At the r²SCAN on HSE06 geometries level, Co on Zr's site in monoclinic ZrO2 (P21/c) (charge +2, spin 5/2, about C1 symmetry) (remark: a lower, rearranged state exists; the ground state is unsure) shows a combined contribution of all cobalt atoms to the net spin magnetisation of 2.34 electrons, a combined contribution of all oxygen atoms to the net spin magnetisation of 2.70 electrons and a combined contribution of all zirconium atoms to the net spin magnetisation of -0.05 electrons.
According to DD-PBE0 on HSE06 geometries, substitutional Co on the Hf site (Co(Hf)) in HfZrO4 (Pc, monoclinic) (polar orthorhombic phase, Hf and Zr in alternate (001) planes, charge -3, spin 1, about C1 symmetry) has a combined contribution of all cobalt atoms to the net spin magnetisation of 2.03 electrons, a combined contribution of all hafnium atoms to the net spin magnetisation of 0.00 electrons, a combined contribution of all oxygen atoms to the net spin magnetisation of 0.04 electrons and a combined contribution of all zirconium atoms to the net spin magnetisation of -0.07 electrons.
At the PBEsol on HSE06 geometries level, Co on La's site in hexagonal La2O3 (P-3m1) (charge 0, spin 2, about Cs symmetry) shows a combined contribution of all cobalt atoms to the net spin magnetisation of 2.83 electrons, a combined contribution of all lanthanum atoms to the net spin magnetisation of 0.07 electrons and a combined contribution of all oxygen atoms to the net spin magnetisation of 1.10 electrons.